Cd<sub>4</sub>S<sub>2</sub>TeSe (space group Pm) by r2SCAN meta-GGA -> theoretical electronic band gap 0.7 eV